* LaBi₃In₄O₁₂ [Pm, monoclinic]: revTPSS (remark: doubtful: it includes the strain energy of another functional's geometry) energy relative to the composition-weighted average of LaInO₃ and BiInO₃ in their Pnma forms 1.381 meV/atom